DFT results

Compound  Case  Functional  Remark  Transition-state level, with the zero of energy at the separated reactants [eV]  ΔETS = ETS(with inhibitor) − ETS(without inhibitor), best site on each surface [eV]  Final-state energy with products adsorbed, relative to reactants at infinite separation [eV]  Energy of the separated products relative to the separated reactants [eV]
non-crystalline SiO2 with 4.1 surface OH groups per square nanometer  reaction O-H* + MoOF4 → O-MoOF3* + HF at a full inhibitor layer of bis(dimethylamino)dimethylsilane (bound by SiMe2(NMe2)2 + H* → SiC4H12N* + C2H7N; 2.1 per nm²), less one molecule per cell,, in-plane cell area 1.45 nm²  r²SCAN+rVV10  not checked against measurements; one patch of a glass that a learned potential made; the reference layer relaxed to a lower form; the slab has a lower form  -0.10  0.49  -0.38  0.22